Calculated properties

Q: What does r2SCAN+rVV10 with HSE06 band edges give for F-43m InSb(110) on C2/m Y2Si2O7(010)?
A: The ΔE_v (InSb relative to Y2Si2O7) is 3.34 eV and the ΔE_c (InSb relative to Y2Si2O7) is -3.19 eV.

Task: estimate the r2SCAN+rVV10 result for the tetragonal NbRu(101)/matlockite-type PbBrF(001) interface (remark: this method failed a lab check: work of separation).
Answer: ideal work of separation 0.784 J m-2

Q: What does r2SCAN+rVV10 give for the face-centered cubic Pd(111)/rhombohedral NaBiO3(0001) interface?
A: The shortest nearest-neighbour distance across the interface is 2.03 Å and the dipole-induced potential shift at the interface is 1.36 eV.

Q: What does r2SCAN+rVV10 give for the face-centered cubic Rh(110)/tetragonal Ga2AsP(100) [zincblende (110)] interface (remark: this method failed a lab check: work of separation)?
A: The ideal work of separation is 3.53 J m-2.

Q: What does r2SCAN+rVV10 give for the cubic TaC(100)/rhombohedral Sb2Te3(0001) interface (remark: this method failed a lab check: work of separation)?
A: The ideal work of separation is 0.651 J m-2.

Q: What does HSE06 + spin-orbit coupling give for the interface of In0.875Ga0.125As with In0.5Al0.5As0.6875Sb0.3125, coherently strained to (001)-oriented GaSb?
A: The ΔE_c (In0.5Al0.5As0.6875Sb0.3125 relative to In0.875Ga0.125As) is 0.732 eV, the ΔE_v (In0.875Ga0.125As relative to In0.5Al0.5As0.6875Sb0.3125) is -0.0597 eV, the theoretical band gap E_g of In0.875Ga0.125As is 0.218 eV and the theoretical band gap E_g of In0.5Al0.5As0.6875Sb0.3125 is 0.891 eV.

Q: What does r2SCAN+rVV10 with HSE06 band edges give for face-centered cubic Au(110) on top of orthorhombic Nd2S3(101) (remark: this method failed a lab check: a barrier's change between two metals on one substrate; 4f levels left out)?
A: The n-type Schottky barrier is 0.359 eV and the p-type Schottky barrier is 1.07 eV.

Q: What does r2SCAN with HSE06 band edges give for amorphous ZrO2 with a Tc3Zr metal gate (remark: a learned potential made the glass; doubtful)?
A: The p-type Schottky barrier is 3.86 eV.

Task: estimate the DFT-r2SCAN result for VSi in P213.
Answer: theoretical E_gap 0.00 eV

Task: estimate the r2SCAN+rVV10 result for the zircon-type NbBO4(110)/TiO2(101) [P42/mnm] interface.
Answer: ideal work of separation 2.09 J m-2, shortest nearest-neighbour distance across the interface 1.85 Å and dipole-induced potential shift at the interface 1.22 eV

Task: estimate the r2SCAN+rVV10 result for the 6H SiC(0001)B/cubic ZnGa2O4(111) interface.
Answer: ideal work of separation 4.16 J m-2 and shortest nearest-neighbour distance across the interface 1.69 Å

Q: What does r2SCAN+rVV10 with HSE06 band edges give for cubic Ar(111) on rhombohedral KLaS2(0001), lattice match 2?
A: The ΔE_v (Ar relative to KLaS2) is -7.63 eV and the ΔE_c (Ar relative to KLaS2) is -0.667 eV.